Compound	Symmetry	Functional	Formation energy [eV/atom]
MgIn2GeN4	Pmn2_1, #31	optB86b-vdW	-0.36
HgSnAs2	P-4m2, #115	r²SCAN+rVV10	-0.01
ordered Mg0.5Hg0.5S	P-4m2, #115	r²SCANh	-0.95
ZrNiGe2	P4/nmm	GGA-PBEsol	-0.66
Zr2Se3S3	Pm	optB86b-vdW	-1.18
RbPd4S2	P4_2/mnm, #136	r²SCAN	-0.43
Be15GeSi16As32	I-4	r²SCANh	-0.26
PrAgGa	Imm2, #44	r²SCAN	-0.55
Rb8Li8Mg7RuO16	Cm, #8	HSEsol	-1.87
Zn8AlO5(BO3)2(OH)3	C2, #5	r²SCANh	-1.81
chalcopyrite AgAlS2	I-42d	r²SCAN	-0.92
LaCuSbO	P4/nmm, #129	r²SCAN	-1.84